DFT results

Task: estimate the DFT (PBEsol) result for LiCuB2C2 [Imm2].
Answer: density 3.993 g/cm³, mean distance to the nearest neighbour 1.753 Å, lattice constant a 2.766 Å, lattice constant c 4.732 Å and mean distance from the Cu site to its 18 nearest neighbours 2.575 Å